{"compound": "SnPb4S2Se3", "space_group": "C2/m", "system": "point defect Va_Pb⁰ (site 2 of 2), 30-atom cell, from the pure elements", "method": "PBE", "energy of formation [eV]": 1.80}
{"compound": "hafnium germanate (HfGeO4)", "space_group": "Cmmm", "system": "(100) surface plane, 9.7 Å film", "method": "HSE06@PBE", "theoretical Eg^dir [eV]": 2.434}